Calculated properties

Task: estimate the optB88-vdW//rev-vdW-DF2 result for CH3CH(CH3)NCH2_ads → CH3CH(CH3)NCH_ads + H_ads on silicon-terminated CoSi2(111) (remark: not checked against measurements).
Answer: ΔE of reaction with adsorbates at infinite separation -0.14 eV

Task: estimate the rev-vdW-DF2 result for C2H4(a) → CH2CH(a) + H(a) on RhAl(110)-Al/Rh (remark: not checked against measurements).
Answer: ΔE of reaction with adsorbates at infinite separation 0.27 eV

Q: What does r2SCAN+rVV10//rev-vdW-DF2 give for the reaction Al(Me-amd)(C2H5)2* → Al(Me-amd)(C2H5)* + C2H5* on Al-terminated θ-CuAl2(001) (Me-amd: N,N'-dimethylacetamidinate) (remark: this method puts whole depositions too far uphill)?
A: The ΔE of reaction with adsorbates at infinite separation is -0.05 eV.

Task: estimate the r2SCAN+rVV10//rev-vdW-DF2 result for breakdown of Ti(NH3)I2 already adsorbed on N/Ti-terminated TiN(100) into TiI2* and NH3* (remark: this method puts whole depositions too far uphill).
Answer: ΔE of reaction with adsorbates at infinite separation 0.11 eV

Q: What does rev-vdW-DF2 give for the step in which adsorbed CH2 and adsorbed O react to give adsorbed CH and adsorbed OH on Ir(111) (remark: not checked against measurements)?
A: The ΔE of reaction with adsorbates at infinite separation is -0.49 eV.

Q: What does optB88-vdW//r2SCAN+rVV10 give for the reaction O-[C3H9Si]* + MoOF4 → O-MoOF3* + [C3H9Si]F at a full inhibitor layer of (dimethylamino)trimethylsilane (bound by SiMe3(NMe2) + H* → SiC3H9* + C2H7N; 2.7 per nm²), less one molecule per cell, on a-Al2O3 with an OH site density of 7.2 sites/nm² (1.11 nm² cell) (remark: not checked against measurements; one patch of a glass that a learned potential made; the slab has a lower form)?
A: The E(adsorbed products) − E(separated reactants) is -1.74 eV and the overall reaction energy, separated reactants to separated products is -0.86 eV.

Q: What does RPBE//r2SCAN+rVV10 give for the etch step (*Ge)GeCl3 + *Ge-Cl → *Ge-*Ge + GeCl4(g), where the two that stay were already bonded before the step (GeCl4 leaving, with a neighbour's Cl; once the site has reacted with 2 Cl2) on Cl-terminated Ge(100)-(2×1), one Cl per dimer atom (1.28 nm² cell) (remark: r2SCAN+rVV10 missed its lab check on desorption; includes the strain of a crowded layer)?
A: The reaction energy including product desorption is -2.58 eV.

Q: What does r2SCAN+rVV10//rev-vdW-DF2 give for the reaction cyclo[C(CH(CH3)2)CH(O)CHC(CH3)CHCH]* → cyclo[C(CH(CH3)2)CH(O)CHC(CH2)CHCH]* + H* on Ru(0001) (remark: not checked against measurements)?
A: The ΔE of reaction with adsorbates at infinite separation is -0.68 eV.

Q: What does HSE06-D3(BJ)//r2SCAN+rVV10 give for the reaction N-H* + AlMe2(OiPr) → N-AlMe(OiPr)* + CH4 (first ligand exchange) on AlN(10-10), with one NH2 on each top Al and one H on each top N (0.93 nm² cell) (remark: not checked against measurements; other bonds change too)?
A: The reaction energy ΔE, separated reactants → separated products is -2.53 eV, the E(adsorbed products) − E(separated reactants), before desorption is -2.76 eV and the desorption energy of the volatile product is 0.23 eV.

Task: estimate the rev-vdW-DF2//r2SCAN+rVV10 result for the reaction O-H* + Ru(EtCp)2 → O-Ru(EtCp)* + EtCpH (Ru(EtCp)2 = bis(ethylcyclopentadienyl)ruthenium) at a full inhibitor layer of acetic acid (bound by AcOH + OH* → C2H3O2* + H2O; 4.1 per nm²), less one molecule per cell, on amorphous TiO2 with 4.1 OH per nm² (1.46 nm² cell) (remark: not checked against measurements; one patch of a glass that a learned potential made).
Answer: E(adsorbed products) − E(separated reactants) -0.23 eV

Q: What does optB88-vdW//r2SCAN+rVV10 give for the reaction O-[C3H9Si]* + Ru(EtCp)2 → O-Ru(EtCp)* + [C3H9Si]EtCp (Ru(EtCp)2 = bis(ethylcyclopentadienyl)ruthenium) at a full inhibitor layer of (dimethylamino)trimethylsilane (bound by SiMe3(NMe2) + H* → SiC3H9* + C2H7N; 2.5 per nm²), less one molecule per cell, on α-cristobalite SiO2(101) with 4.9 Q³ silanols per nm² (1.63 nm² cell) (remark: not checked against measurements; the separated products may be too high)?
A: The overall reaction energy, separated reactants to separated products is 3.23 eV.

Task: estimate the RPBE//rev-vdW-DF2 result for the surface reaction AlH(CH3)2Cl(ads) + NiCl(ads) → AlH(CH3)Cl(ads) + Ni(CH3)Cl(ads) on Al/Ni-terminated NiAl(110) (remark: this method puts whole depositions too far uphill).
Answer: ΔE of reaction with adsorbates at infinite separation -0.68 eV

Q: What does RPBE//rev-vdW-DF2 give for *SiBr2Cl2 → *SiBrCl2 + *Br on C54-TiSi2(111) (Si-terminated) (remark: not checked against measurements)?
A: The ΔE of reaction with adsorbates at infinite separation is -0.51 eV.

Q: What does rev-vdW-DF2//r2SCAN+rVV10 give for the reaction Ge (adatom) + Si (top layer) → Ge (top layer) + Si (adatom) (an adatom's exchange into the top layer) on adsorbate-free Si(001)-(2×1) strained biaxially by −3.0% in the surface plane (2.22 nm² cell) (remark: not checked against measurements)?
A: The reaction energy ΔE is 0.33 eV and the ΔE to the best-site product found is 0.08 eV.

Task: estimate the optB88-vdW//r2SCAN+rVV10 result for the reaction MoO2Cl2 → MoO2Cl* + Cl* at a full inhibitor layer of isopropanol (bound by iPrOH → C3H7O* + ½ H2; 3.9 per nm²) on bare Mo(110) (1.54 nm² cell) (remark: not checked against measurements; the inhibitors move aside, over an unknown barrier).
Answer: E(adsorbed products) − E(separated reactants) -3.85 eV

Q: What does r2SCAN+rVV10//rev-vdW-DF2 give for the reaction Sc(CH3CH(CH2)CH3)Cl2* → Sc(CH3C(CH2)CH3)Cl2* + H* on Al/Sc-terminated Al3Sc(111) (remark: this method puts whole depositions too far uphill)?
A: The ΔE of reaction with adsorbates at infinite separation is -0.13 eV.

Task: estimate the r2SCAN+rVV10 result for the reaction O-H* + Hf(MeCp)2Me(OMe) → O-Hf(MeCp)2(OMe)* + CH4 (Hf(MeCp)2Me(OMe) = methoxo(methyl)bis(methylcyclopentadienyl)hafnium) at a full inhibitor layer of bis(dimethylamino)dimethylsilane (bound by SiMe2(NMe2)2 + H* → SiC4H12N* + C2H7N; 1.7 per nm²) on a-HfO2 with an OH site density of 6.7 sites/nm² (1.19 nm² cell) (remark: not checked against measurements; a surface atom is drawn up, over an unknown barrier; one patch of a glass that a learned potential made; the separated products may be too high).
Answer: overall reaction energy, separated reactants to separated products -0.66 eV

Q: What does rev-vdW-DF2 give for Co(CH3)Cl* + H* → CoCl* + CH4* on CoAl(110) (Al/Co termination) (remark: this method puts whole depositions too far uphill; the program warned about an electronic state)?
A: The ΔE of reaction with adsorbates at infinite separation is -0.04 eV.

Q: What does r2SCAN+rVV10//rev-vdW-DF2 give for the dissociation step MoO(OH)Cl2(ad) → MoOCl2(ad) + OH(ad) on β-Mo2N(001) with mixed Mo/N termination (remark: this method puts whole depositions too far uphill)?
A: The ΔE of reaction with adsorbates at infinite separation is 0.92 eV.

Task: estimate the RPBE//rev-vdW-DF2 result for HN(CH3)2(a) → N(CH3)2(a) + H(a) on the Cu(111) facet (remark: not checked against measurements).
Answer: ΔE of reaction with adsorbates at infinite separation 0.95 eV

Task: estimate the rev-vdW-DF2 result for acac_ad + H2O_ad → Hacac_ad + OH_ad on the (111) surface of Rh (Hacac: acetylacetone (enol), acac: acetylacetonate) (remark: not checked against measurements).
Answer: ΔE of reaction with adsorbates at infinite separation 0.08 eV

Task: estimate the RPBE//rev-vdW-DF2 result for Pt(CH3)2(CO)2* → Pt(CH3)2(CO)* + CO* over the Si-terminated (011) facet of PtSi (b < a < c) (remark: this method puts whole depositions too far uphill).
Answer: ΔE of reaction with adsorbates at infinite separation -0.05 eV

Q: What does rev-vdW-DF2 give for the reaction CHOH* → CH* + OH* on Si/Ti-terminated Ti5Si3(0001) (remark: not checked against measurements; the program warned about an electronic state)?
A: The ΔE of reaction with adsorbates at infinite separation is -2.40 eV.

Task: estimate the rev-vdW-DF2 on r2SCAN+rVV10 geometries result for the reaction Si-O + HF → Si-F + H-O of one molecule with one Si-O bond in amorphous Hf2Si2O5N2 (at one 1.63 Å bond picked as typical, with the attacked Si bonded to 1 O and 3 N, and the leaving O to 2 Si at an angle of 132° to the bond) (remark: the same calculation in r2SCAN+rVV10 missed its lab check on reaction energies; a learned potential made the glass; the search is unsure in glasses with a metal; the molecule splits at another bond first; the attacked bond doesn't fully break).
Answer: reaction energy relative to the gas-phase molecule and the pristine glass (negative = exothermic) 0.26 eV

Task: estimate the RPBE//rev-vdW-DF2 result for the reaction CH3CH(CH2)CH3* → CH3C(CH2)CH3* + H* on Al-terminated RuAl(100) (remark: not checked against measurements).
Answer: ΔE of reaction with adsorbates at infinite separation 0.59 eV

Task: estimate the rev-vdW-DF2 result for CH2C* dissociation into CH2* and C* on Pt(111) (remark: not checked against measurements).
Answer: ΔE of reaction with adsorbates at infinite separation 0.64 eV

Q: What does RPBE//r2SCAN+rVV10 give for the etch step *WOF3 + *F → WOF4(g) (the W is an adatom, and takes F from the terrace) on W(110) with 3.5 F/nm² on the terrace (1.13 nm² cell) (remark: not checked against measurements)?
A: The reaction energy including product desorption is 2.24 eV, the ΔE to the adsorbed final state, prior to desorption is 0.72 eV and the energy to desorb the gaseous product is 1.51 eV.

Q: What does HSE06-D3(BJ)//r2SCAN+rVV10 give for the reaction Si-H* + SiH3Cl → Si-SiH2Cl* + H2 on H-terminated Si(100)-(2×1), one H per surface dimer atom (1.18 nm² cell) (remark: not checked against measurements)?
A: The E(adsorbed products) − E(separated reactants) is -0.44 eV, the overall reaction energy, separated reactants to separated products is -0.37 eV and the ΔE_des (gaseous product) is 0.07 eV.

Task: estimate the r2SCAN on r2SCAN+rVV10 geometries result for the reaction Sc-O + H2O → Sc-OH + H-O of one molecule with one Sc-O bond in Sc2O3 in non-crystalline form (lowest found in a search over such bonds) (remark: the same calculation in r2SCAN+rVV10 missed its lab check on reaction energies; a learned potential made the glass; the search is unsure in glasses with a metal; the attacked bond doesn't fully break).
Answer: reaction energy relative to the gas-phase molecule and the pristine glass (negative = exothermic) -0.69 eV

Q: What does optB88-vdW//rev-vdW-DF2 give for the reaction Al(N(CH3)2)2(Cp)* → Al(N(CH3)2)2* + (Cp)* on Al-terminated Al3Ta(110) (remark: this method puts whole depositions too far uphill)?
A: The ΔE of reaction with adsorbates at infinite separation is 0.12 eV.

Q: What does rev-vdW-DF2 give for the reaction COOH* → CO* + OH* on Si-terminated Mo3Si(110) (remark: not checked against measurements)?
A: The ΔE of reaction with adsorbates at infinite separation is -1.10 eV.

Q: What does r2SCAN+rVV10 give for the reaction H* + H* → H2(g) (recombinative desorption) at two neighbouring top atoms (Ga-H and Ga-H) on H-covered GaN(0001), strained by −1.5% in its plane (H on three top atoms in four, 1.02 nm² cell) (remark: not checked against measurements)?
A: The ΔE_rxn (separated products) is 2.42 eV, the energy change of reaction up to the adsorbed products is 2.18 eV and the desorption energy of the volatile product is 0.24 eV.